First-principles data

compound & method & remark & nearest-neighbour distance from adsorbate Mo to surface Mo [Å] & d$_{min}$(F–Mo), adsorbate F to surface Mo [Å] & longest Mo-F bond length in the adsorbate [Å] \\
\hline
MoF$_3$ on the (110) surface of molybdenum & rev-vdW-DF2 & some starts fell apart, so it may be short-lived & 2.54 & 2.10 & 2.05 \\